1. Hf₀.₅Zr₀.₅O₂ (polar orthorhombic Pca2₁) doped with Zn on 6.25% of the cation sublattice and charge-balanced by vacancies on 3.12% of O sites, σ = 0, one Hf₁₅Zr₁₅Zn₂O₆₂ SQS supercell, coherent polarization reversal with polar/spacer layer exchange: DFT (PBEsol) (remark: not checked against measurements) ferroelectric switching energy barrier 48.7 meV per formula unit, relative energy of the reversed state (initial state = 0, dopants not redistributed) 37.6 meV per formula unit, spontaneous polarization P_s (half the switched charge along c) 45.2 μC/cm²
2. Ir (space group Fm3̄m), pair formed by an off-center O_Ir substitutional defect and an interstitial H atom, supercell: 108 sites, separation: 4.22 Å, shared host neighbors: none, Ir neighbors: 6 for H, 3 for O: DFT (r2SCAN) displacement of O from the ideal lattice site 1.11 Å